Computed values

When MnZn11Ga in Cm is calculated with MACE-MPA-0 (machine-learned potential) (remark: doubtful: the cell and its end members may not have kept one structure), the E_mix (ref. MnGa12 and MnZn12, both Im-3) is -4.817 meV per atom.